Calculated properties

Task: estimate the r2SCAN ΔSCF result for the O–P complex (O_{N}–P_{Si}) in beta-Si₃N₄ (charge 0, on the N site with 3 Si at 1.73 Å, atom: P with 3 N at 1.73 to 1.77 Å, part of the defect) (remark: such values missed their lab check, which had only other elements).
Answer: core-level P 2p binding-energy shift (relative to P on Si's site at charge +1) -2.94 eV, initial-state part of the P 2p shift (relative to P on Si's site at charge +1) -2.89 eV and final-state (screening) part of the P 2p shift (relative to P on Si's site at charge +1) -0.05 eV

Q: What does RPBE//rev-vdW-DF2 give for CHCHCHCHCH adsorbed on Si-terminated NiSi2(111) (remark: the same calculation in rev-vdW-DF2 missed its lab check)?
A: The formation energy (against CH4(g) and H2(g)) is 7.04 eV.

Q: What does transition-state theory on ωB97M-V//PBE0-D3(BJ) with Lindemann falloff give for the gas-phase reaction Al(Me-amd)(C2H5)2 → AlH(Me-amd)(C2H5) + C2H4 (Me-amd: N,N'-dimethylacetamidinate) (remark: this method missed its lab check on main-group rates)?
A: The log10 of the rate constant in s⁻¹ (300 °C, in 100 Pa of N2) is -5.9.

Task: estimate the HSE06 on r2SCAN geometries result for GaAs (F-43m) with S on 3.12% of the As sites (6.9×10²⁰ cm⁻³) (periodic array of neutral dopants, at the undoped r2SCAN lattice, no spin-orbit coupling) (remark: not checked against measurements).
Answer: band velocity relative to the undoped band's (corrected for the array's band folding, at the Fermi surface) 0.94, spectral weight kept by the unfolded band (at the Fermi surface) 72 %, share of the band on S (at the Fermi surface) 5.7 % and share of the band on the replaced atom before doping (at the Fermi surface) 1.3 %

Q: What does RPBE ΔSCF on r2SCAN+rVV10 geometries give for a C atom (bonded to 2 H, C and I) of intact adsorbed EtI on pristine Ru(0001) (0.99 nm⁻² coverage) (remark: its lab check passed, but had no case like this; at best metastable, as a reacted form is lower)?
A: The core-level C 1s binding energy (from the Fermi level, calibrated to one measured line) is 283.90 eV.

Task: estimate the transition-state theory on rev-vdW-DF2//r2SCAN+rVV10 result for HfCl4 adsorbed on a full inhibitor layer of HCOOH (bound by HCOOH → CHO2* + ½ H2; 7.4 per nm²) on bare W(110) (1.48 nm² cell, gas at 10 Pa) (remark: not checked against measurements; with estimated vibrations).
Answer: log10 of the equilibrium fractional coverage by the intact molecule, ignoring reactions (250 °C) -1.1

Task: estimate the ωB97M-V/SMD//B3LYP-D4 result for the aqueous cleavage of the Si-N bond of Si(NH2)2-NH in the ring Si(NH2)2NH(SiH2NH) (a cluster model of silicon nitride) by F⁻ (associative pathway, 3 additional explicit waters, etchant concentration 1 mol/L) (remark: this method missed its lab check).
Answer: Gibbs energy of the reactant complex relative to the separated reactants (25 °C) 34.0 kJ/mol, Gibbs energy of the first transition state relative to the separated reactants (Si-F forms, 25 °C) 54.7 kJ/mol, Gibbs energy of the first intermediate relative to the separated reactants (adduct, 25 °C) 22.7 kJ/mol, Gibbs energy of the second transition state relative to the separated reactants (H transfer, 25 °C) 31.9 kJ/mol, Gibbs energy of the second intermediate relative to the separated reactants (adduct, 25 °C) 21.8 kJ/mol and Gibbs energy of the product complex relative to the separated reactants (25 °C) -59.5 kJ/mol

Task: estimate the hybrid DFT (HSE06) result for Mo on the Hf site (Mo_{Hf}) in m-HfO₂ (charge 0, spin 1, about C1 symmetry, nucleus: Hf with 7 O at 2.04 to 2.25 Å, 3.41 Å from the atom with the most spin) (remark: hardly checked against measurements for such a metal; the isotropic part lacks core polarization).
Answer: isotropic ¹⁷⁷Hf hyperfine coupling a 7.73 MHz and axial ¹⁷⁷Hf hyperfine coupling b (A∥ = a + 2b) 0.33 MHz